Ta<sub>6</sub>C<sub>5</sub> (space group C2/m, no. 12) was studied in DFT-r2SCAN, where its mass density equals 14.39 g/cm3, its average nearest-neighbor distance equals 2.156 angstrom, its unit-cell parameter a equals 5.452 angstrom, its unit-cell parameter b equals 9.455 angstrom, its lattice constant c equals 5.447 angstrom and its cell angle beta (conventional cell) equals 109.7 °.
HfSi3C4 (space group P-4m2) was studied in DFT-PBEsol, where its mass density equals 5.560 g/cm3, its average nearest-neighbor distance equals 1.933 angstrom, its unit-cell parameter a equals 3.183 angstrom, its lattice constant c equals 9.160 angstrom and its average distance from the Hf site to its 4 nearest neighbors equals 2.117 angstrom.